Simulation summary

r2SCAN predicts that RaPdP (space group P213) has a mass density of 8.00 g/cm^3, an energy above the convex hull of competing phases of 23 meV/atom, a cohesive energy E$_{c}$ of 3.96 eV per atom and a density of states at the Fermi level of 0.31 per eV per atom. r2SCAN gives CsGdO$_{2}$ (space group P6$_{3}$/mmc) a mass density of 7.01 g/cm^3, an energy above the convex hull of competing phases of -51 meV/atom and a cohesive energy E$_{c}$ of 5.41 eV per atom. r2SCAN predicts that Er$_{2}$NiTe$_{2}$ (space group P$\bar{4}$m2) has a mass density of 9.21 g/cm^3, an energy above the convex hull of competing phases of 212 meV/atom and a density of states at the Fermi level of 0.43 per eV per atom. In experiments on MgI2 (hexagonal, P-3m1), the density is 4.43 g/cm³. r2SCAN+rVV10 predicts that MgI2 (space group P-3m1) has a mass density of 3.77 g/cm^3, an energy above the convex hull of competing phases of 305 meV/atom and a cohesive energy E$_{c}$ of 2.47 eV per atom. r2SCAN gives MoFeP$_{2}$ (space group P6$_{3}$/mmc) a mass density of 6.62 g/cm^3, an energy above the convex hull of competing phases of 43 meV/atom, a cohesive energy E$_{c}$ of 4.80 eV per atom and a density of states at the Fermi level of 0.32 per eV per atom. r2SCAN+rVV10 predicts that GaAlWO6 (space group P312) has a mass density of 7.25 g/cm^3, an energy above the convex hull of competing phases of 32 meV/atom and a cohesive energy E$_{c}$ of 6.12 eV per atom. r2SCAN gives ScGeSbO$_{6}$ (space group P312) a mass density of 5.58 g/cm^3 and a cohesive energy E$_{c}$ of 5.34 eV per atom. r2SCAN gives BaYSnS (space group Cmcm) a mass density of 5.23 g/cm^3, an energy above the convex hull of competing phases of 36 meV/atom, a cohesive energy E$_{c}$ of 4.71 eV per atom and a density of states at the Fermi level of 0.38 per eV per atom. r2SCAN+rVV10 predicts that Ba2Ir2BBr2 (space group I4/mmm) has a mass density of 7.88 g/cm^3, an energy above the convex hull of competing phases of 181 meV/atom, a cohesive energy E$_{c}$ of 5.32 eV per atom and a density of states at the Fermi level of 0.45 per eV per atom. r2SCAN predicts that RbScO$_{2}$ (space group R$\bar{3}$m) has a mass density of 4.60 g/cm^3, an energy above the convex hull of competing phases of -24 meV/atom and a cohesive energy E$_{c}$ of 5.55 eV per atom. r2SCAN+rVV10 gives PdSn$_{17}$Se$_{36}$ (space group P$\bar{3}$m1) a mass density of 5.86 g/cm^3, an energy above the convex hull of competing phases of 0 meV/atom and a cohesive energy E$_{c}$ of 3.41 eV per atom. r2SCAN+rVV10 predicts that ScPd$_{2}$Hg (space group Fm$\bar{3}$m) has a mass density of 11.13 g/cm^3, a cohesive energy E$_{c}$ of 4.16 eV per atom and a density of states at the Fermi level of 0.571 per eV per atom.